crystal & space group & functional & computed band gap [eV] \\
\hline
rhombohedral Br$_{8}$CrCsZn$_{2}$ & R$\bar{3}$ & HSE06 hybrid DFT & 2.36 \\
hexagonal Pd$_{6}$SeSn$_{2}$ & P$\bar{6}$2m & r2SCAN meta-GGA & 0.00 \\